HSE gives AgGa5S8 [P-42m] an ion-clamped dielectric constant of 5.26, a lowest zone-centre optical mode frequency of 49 cm^-1 and a maximum phonon frequency ω_max at Γ (with NAC) of 403 cm^-1.
HSE gives Ba3Y4O9 [R3] an ion-clamped dielectric constant of 3.69, a lowest zone-centre optical mode frequency of 39 cm^-1, a maximum phonon frequency ω_max at Γ (with NAC) of 657 cm^-1 and a mean infrared-active phonon frequency of 66 cm^-1.